* Zn4RhNi (I4/mmm): r²SCAN ΔHf -0.26 eV atom⁻¹